Simulation summary

When a Zr atom (bonded to 6 O at 1.94 to 2.64 Å; 2.1 Å from the defect's centre; 4.6 Å into the amorphous ZrO2 from the interface) at an O vacancy (charge +1; spin moment 1 μB; 5.7 Å into the amorphous ZrO2 from the interface) in a stack of amorphous ZrO2 on amorphous Al2O3 is calculated with PBEsol ΔSCF on HSE06 geometries (remark: atoms' shifts narrowly missed their lab check; one small model of the interface; the mean of any spin-split line; includes a move of the unpaired electrons, which photoemission may not show), the Zr 3d core-electron binding energy shift (ΔCEBE), zeroed at the interior average of the amorphous ZrO2 film without the defect is -0.30 eV.